DFT results

single Rh atom adsorbed on Rh(111) with 11.9 preadsorbed Zn atoms per nm², 1.01 nm² cell by optB88-vdW//rev-vdW-DF2 (remark: the same calculation in rev-vdW-DF2 missed its lab check on clean surfaces) => formation energy relative to Rh(s) 0.20 eV, adsorption energy penalty vs. the clean surface (positive = weaker binding) -1.28 eV
N(CH3)2 on Al/Co-terminated CoAl(110) with 14.3 preadsorbed Al atoms/nm², 0.91 nm² cell by r2SCAN+rVV10//rev-vdW-DF2 (remark: the same calculation in rev-vdW-DF2 missed its lab check on clean surfaces; the slab's lower magnetic state isn't used) => formation energy E_f with respect to gaseous CH4, NH3 and H2 0.63 eV, adsorption energy penalty vs. the clean surface (positive = weaker binding) -0.65 eV
Hf(NH3)Cp adsorbed on Hf/N-terminated HfN(100) by rev-vdW-DF2 (remark: this method missed its lab check; some starts fell apart, so it may be short-lived) => formation energy (reference phases: Hf(s), CH4(g), NH3(g), H2(g)) 4.39 eV
interstitial oxygen in amorphous indium gallium oxide (In:Ga = 1:5), at a site where it rests at charge 0 as a peroxide ion, with O bonded to Ga at 1.86 Å, Ga at 2.35 Å, and O bonded to Ga at 2.04 Å, Ga at 2.19 Å, In at 2.32 Å, Fermi level at the conduction band minimum, against ½O2 by HSE06 hybrid DFT (remark: a learned potential made the glass; not checked against measurements, and a related check on crystals missed; one site in one model; includes a lasting rearrangement of the glass) => defect formation energy, q = 0 0.85 eV, defect formation energy, q = -2 -1.89 eV
atomic N on CO-precovered Ru(0001) (9.8 CO/nm²), 1.02 nm² cell by RPBE//rev-vdW-DF2 (remark: the same calculation in rev-vdW-DF2 missed its lab check on clean surfaces) => formation energy ΔE_f with respect to gaseous NH3 and H2 0.76 eV, adsorption energy penalty vs. the clean surface (positive = weaker binding) 0.70 eV
Al(iPr-amd)Cl adsorbed on Al/Cu-terminated η2-CuAl(001) (axes b < c < a), iPr-amd: N,N'-diisopropylacetamidinate by optB88-vdW//rev-vdW-DF2 (remark: the same calculation in rev-vdW-DF2 missed its lab check) => formation energy with Al(s), CH4(g), NH3(g), HCl(g) and H2(g) as reference species 2.09 eV
P-on-In substitution close to the interface of a pseudomorphic In0.5Ga0.5As layer on InP(001), 6.8 Å into the InP from interface 1, at a site bonded to 4 P, Fermi level at the VBM of In0.5Ga0.5As, against black P and tetragonal In by HISS (remark: one site in one model; a hybrid's energy for a metal is a doubtful reference; not checked against measurements) => formation energy (q = +2) 1.86 eV, formation energy (q = +1) 2.46 eV, formation energy (q = 0) 3.21 eV, formation energy (q = -1) 4.67 eV
O interstitial near the interface of SiO2 and Si0.5Ge0.5(001) strained to Si, 0.8 Å into the Si0.5Ge0.5 from interface 2, bonded to 2 Si at charge 0, bonded to 2 Si at charge -2, Fermi level at the VBM of Si0.5Ge0.5, against O2 molecules by HSE06 hybrid DFT (remark: one site in one model; its rebonding leaves an atom further out short of a bond; its depth differs with its charge; not checked against measurements) => formation energy (q = -1) -1.53 eV, formation energy (q = -2) -0.69 eV